DFT results

crystal & system & method & remark & electric quadrupole coupling constant C_Q of the O-17 nucleus [MHz] \\
\hline
amorphous form of InGaZnO4 & O atom (bonded to 1 In, 1 Ga and 2 Zn; 2.71 Å from the defect) at an O vacancy holding one H (charge -1; as H on metal; the missing O was bonded to 1 Ga and 2 Zn; nearest metals Ga at 1.8 Å, Zn at 2.1 Å, In at 2.5 Å, Zn at 3.0 Å and Zn at 3.4 Å) & LAK on r2SCAN geometries & such values missed their lab check; a learned potential made the glass; metals trap two of the electrons, and in HSE06 such forms are almost never as stable as charge +1; includes a lasting rearrangement of the glass & 1.90 \\